bare RuAl(110), surface Ru atom (bonded to 6 Al and 4 Ru, and to Al of the adsorbate; level with the adsorbate-free surface's top heavy atom) beside reacted AlMe2Cl (split into C2H6Al (on Ru) and Cl (on Al and Ru)), coverage 1.00 per nm² by r2SCAN+rVV10 (remark: other products may be lower) → minimum Ru–Al bond length 2.57 Å, length of the longest ruthenium–aluminum bond 2.61 Å, smallest bond length d(Ru–Ru) 2.79 Å, largest bond length d(Ru–Ru) 3.14 Å, bond length between surface Ru and adsorbate Al 2.48 Å